Computed values

formula & space group & case & theory & superconducting temperature by anisotropic Eliashberg theory in r2SCAN, with any correction for spin-orbit coupling [K] \\
\hline
Y2Cu2Si3 & Cmcm & - & anisotropic Eliashberg theory in r²SCAN & 0.0 \\
Mg8In & I4/mmm & - & anisotropic Eliashberg theory in r²SCAN & 0.0 \\
orthorhombic YRhSi & Pnma & - & anisotropic Eliashberg theory in r²SCAN & 0.3 \\
trigonal MgSc2S3 & P-3m1 & - & anisotropic Eliashberg theory in r²SCAN & 3.6 \\
tetragonal Ti4CO & I4_1md & - & anisotropic Eliashberg theory in r²SCAN & 0.0 \\
tetragonal ZrMo2B2 & P4/mbm & spin-orbit: if heavy & anisotropic Eliashberg theory in r²SCAN & 0.1 \\
orthorhombic LaNi2Al3 & Cmcm & - & anisotropic Eliashberg theory in r²SCAN & 0.0 \\
orthorhombic Nb4GaC2 & Cmcm & - & anisotropic Eliashberg theory in r²SCAN & 0.8 \\
cubic Mg3Ni2Ga & Fd-3m & - & anisotropic Eliashberg theory in r²SCAN & 0.0 \\
orthorhombic La4N3F & Cmmm & - & anisotropic Eliashberg theory in r²SCAN & 1.8 \\
tetragonal Zr2ZnIn3 & I-4m2 & spin-orbit: if heavy & anisotropic Eliashberg theory in r²SCAN & 0.0 \\
monoclinic ZnSc6S4 & C2/m & spin-orbit: if heavy & anisotropic Eliashberg theory in r²SCAN & 0.0 \\
SrMg2Zn3 & Cmmm & spin-orbit: if heavy & anisotropic Eliashberg theory in r²SCAN & 0.0 \\
orthorhombic BaZnIn & Pnma & spin-orbit: if heavy & anisotropic Eliashberg theory in r²SCAN & 3.3 \\
orthorhombic PrMg2Rh & Cmcm & - & anisotropic Eliashberg theory in r²SCAN & 1.3 \\
tetragonal ZrRhIn5 & P4/mmm & - & anisotropic Eliashberg theory in r²SCAN & 0.7 \\
Sc4GaS3 & I4/mmm & - & anisotropic Eliashberg theory in r²SCAN & 0.0 \\
rhombohedral YZrN2 & R-3m & spin-orbit: if heavy & anisotropic Eliashberg theory in r²SCAN & 2.0 \\
cubic Zr4Rh7Ge6 & Im-3m & - & anisotropic Eliashberg theory in r²SCAN & 0.0 \\
Zr4Cd2O & C2/m & - & anisotropic Eliashberg theory in r²SCAN & 3.4 \\
trigonal Ba6Pd2Ag & P-31m & - & anisotropic Eliashberg theory in r²SCAN & 0.0 \\
orthorhombic SrLa5In6 & Immm & - & anisotropic Eliashberg theory in r²SCAN & 0.3 \\
cubic MoZn7 & Fm-3m & - & anisotropic Eliashberg theory in r²SCAN & 0.0 \\
tetragonal TiGaAl2 & P4/mmm & spin-orbit: if heavy & anisotropic Eliashberg theory in r²SCAN & 1.0 \\
Zr3Mo3P2N & P-62m & - & anisotropic Eliashberg theory in r²SCAN & 0.8 \\
hexagonal ZrP & P63/mmc & - & anisotropic Eliashberg theory in r²SCAN & 0.0 \\